We ran DFT (PBEsol) on the (100) surface of TaNb2Mo5 (I4/mmm) (6.7 Å film) and found that its surface formation energy is 3.08 J m⁻².